First-principles data

crystal & symmetry & functional & remark & calculated band gap [eV] \\
\hline
NaHoWO4(SeO4) & I-4 & HSE06 hybrid DFT & 4f levels left out & 6.01 \\
AuRh$_2$Se$_4$ & Fd$\bar{3}$m & HSE06 hybrid DFT & - & 0.00 \\
BiZnInF$_6$ & P312 & HSE06 hybrid DFT & - & 4.37 \\
BaTa2F12 & P1 & HSE06 hybrid DFT & - & 7.96 \\
SrLa2Pt2 & P4/mbm & r2SCAN meta-GGA & - & 0.00 \\
Zr$_5$RuSb$_3$ & P6$_3$/mcm & r2SCAN meta-GGA & - & 0.00 \\
La$_2$Te & I4/mmm & r²SCAN+rVV10 & - & 0.00 \\
BiInO$_3$ & R3c & GW (G0W0 from r²SCAN) & - & 4.50 \\
Sr$_3$As$_2$F & C2/c & HSE06 hybrid DFT & - & 1.56 \\
Ag3F4 & R-3m & HSE06 hybrid DFT & - & 0.00 \\
La$_2$Pd$_3$Ge$_3$ & Pmmn & HSE06 hybrid DFT & - & 0.00 \\
Y$_3$Fe$_8$Ni & R$\bar{3}$m & r2SCAN meta-GGA & - & 0.00 \\
Nb2Pd4Pt & C2/m & r2SCAN meta-GGA & - & 0.00 \\
Pb$_3$O$_5$ & Cmce & HSE06 hybrid DFT & - & 1.93 \\
Pb$_2$O$_3$ & P2$_1$/c & GW (G0W0 from r²SCAN) & - & 2.21 \\
CaIr2P2 & P3221 & GW (G0W0 from r²SCAN) & - & 0.57 \\
NaCa$_2$AcS$_4$ & P2/m & HSE06 hybrid DFT & - & 2.72 \\
ZnIn$_2$Ga & P4/mmm & r2SCAN meta-GGA & - & 0.00 \\
FeGeF$_4$ & Pmn2$_1$ & HSE06 hybrid DFT & - & 4.18 \\
Tl$_3$MnIn$_3$Br$_8$ & R$\bar{3}$m & HSE06 hybrid DFT & - & 2.36 \\
AgHfO(AsO$_4$) & C2/c & HSE06 hybrid DFT & - & 3.71 \\
CsRb$_2$KSb$_2$O$_5$ & Cm & HSE06 hybrid DFT & - & 3.91 \\
CH$_6$F$_6$N$_3$P & R$\bar{3}$m & HSE06 hybrid DFT & - & 7.09 \\
ZrCrAl & Imma & HSE06 hybrid DFT & - & 0.00 \\